hexagonal La2O3 (space group P-3m1), F on O's site next to Zr on La's site, charge +1, spin 1/2, on the O site with 6 La at a mean 2.73 Å, about C1 symmetry, nucleus: La with 7 O at 2.34 to 2.78 Å, 6.39 Å from the atom with the most spin by PBEsol on HSE06 geometries (remark: hardly checked against measurements for such a metal; the isotropic part lacks core polarization) => isotropic HFCC for lanthanum-139 14.2 MHz, ¹³⁹La dipolar hyperfine term A_dip (A∥ = A_iso + 2A_dip) -0.29 MHz